DFT results

| formula | symmetry | system | method | remark | surface energy γ [J m-2] | measured |
|---|---|---|---|---|---|---|
| orthorhombic PdNiAlBi (100) | Pmn2_1 | 8.3 Å thick film | PET-OMat-S (machine-learned potential) | - | 1.0 | - |
| monoclinic ZrS2 (001) | P2_1/c | 6.2 Å thick film | PBE | doubtful: it includes the strain energy of another functional's geometry | 0.6 | - |
| monoclinic SnGeO4 (010) | P2_1/c | 7.0 Å thick film | MACE-MPA-0 (machine-learned potential) | - | 1.0 | - |
| dhcp Pd (10-10) | P6_3/mmc | 9.5 Å thick film | rSCAN | doubtful: it includes the strain energy of another functional's geometry | 1.6 | Pd (fcc, Fm-3m): mean surface energy = 2.1 J/m² |
| orthorhombic RuAsN (100) | Pmn2_1 | 7.1 Å thick film | MACE-MPA-0 (machine-learned potential) | - | 0.6 | - |
| monoclinic Al6P3As2Sb (100) | C2 | 18.0 Å thick film | PBEsol | - | 0.9 | - |
| rutile HfO2 (001) | - | 4.8 Å thick film | LDA | - | 2.7 | - |
| Hf2GeSi3 | C2 | (100) surface, 6.6 Å film | MACE-MPA-0 (machine-learned potential) | - | 1.6 | - |